crystal  symmetry  case  theory  volume [Å³ per atom]
LiYbSe2  R-3m  -  HSE06  22.1
Zr8Zn4InGa3 intermetallic  Immm  -3% biaxial strain parallel to (010)  PET-OMAD-S (machine-learned potential)  17.9
Zr3Fe2Cu intermetallic  Cmmm  +2% biaxial strain parallel to (001)  PET-OMat-S (machine-learned potential)  16.8
Sn3Ge2Si7  Cm  -  PBEsol  23.6